A 2D form of W₃Te₅Se was studied in Stillinger-Weber (force field), where its average in-plane Young's modulus Y_2D equals 89.35 N/m.